Calculated properties

Within BEEF-vdW, Ba2PtH4 (barium platinum hydride) (space group I4/mmm) is found to have a formation enthalpy of -0.60 eV/atom.

Within DFT-r2SCAN, Sr2PbGeO4 (space group Pmm2) is found to have an average distance between Pb and its 2 nearest neighbours of 2.084 angstrom.